HSE06 hybrid DFT gives CMn2 in P-3m1 a calculated VBM–CBM gap of 0.00 eV. HSE06 hybrid DFT predicts that CoCuIn in #107 (at p = 12 GPa) has a calculated VBM–CBM gap of 0.00 eV. r2SCAN+D3(BJ) gives W3MoS2Se4Te2 in P3m1 (remark: doubtful: the gap is so narrow that the bands may be crossed or inverted) a calculated VBM–CBM gap of 0.06 eV. r2SCAN meta-GGA predicts that TaCo2 in Fd-3m (on the lattice of PuCo2) has a calculated VBM–CBM gap of 0.00 eV. r2SCAN meta-GGA gives Ca3Fe2PbO9 in #164 a calculated VBM–CBM gap of 0.00 eV. r2SCAN meta-GGA gives beta-NiZn in Pm-3m a calculated VBM–CBM gap of 0.00 eV. DFT-LDA gives ZnSnAsP in #24 (uniaxial strain ∥ [100]: +3.6%, transverse dimensions constant) a calculated VBM–CBM gap of 0.00 eV. evGW0@r2SCAN gives Mg2InVO6 in R3 a calculated VBM–CBM gap of 4.05 eV. HSE06 hybrid DFT predicts that ScTiPd in #189 (cell parameters taken from ScTiNi) has a calculated VBM–CBM gap of 0.00 eV. HSE06 hybrid DFT predicts that CdZn4Se4Te in #160 ((0001) in-plane biaxial strain of +2%) has a calculated VBM–CBM gap of 0.80 eV. HISS gives WMo2Te6 in #12 (ε_biax = +2.4% in the (001) plane, all other strains zero) a calculated VBM–CBM gap of 0.00 eV. r2SCAN+D3(BJ) predicts that HfNAt in #59 has a calculated VBM–CBM gap of 1.46 eV. DFT-LDA predicts that B19 WIr in Pmma (+3.38% shear strain between [001] and [100]) has a calculated VBM–CBM gap of 0.00 eV. r2SCAN+D3(BJ) predicts that AlGa3TeSeS2 in P1 (P1 order with 0% unlike pairs) has a calculated VBM–CBM gap of 1.35 eV. TM predicts that CuInSn2O6 in R3 has a calculated VBM–CBM gap of 0.00 eV. HSE06 hybrid DFT gives Hf2TiSiC4 in #156 (P3m1 configuration, 10% heteroatomic pairs) a calculated VBM–CBM gap of 1.52 eV.